Simulation summary

HSE06+D3(BJ) gives C5H8F4N2O (C2/c) (+0.75% biaxial strain in the (001) plane) a computed Eg^dir of 6.438 eV.

RS-DDH predicts that SiF4 (I-43m) has a computed Eg^dir of 15.34 eV.

RS-DDH gives CH7F5N6O2S (P-1, #2) (at 1 gigapascals) a computed Eg^dir of 7.134 eV.

HSE06+D3 gives F (Cmce) (at 4 GPa) a computed Eg^dir of 6.283 eV.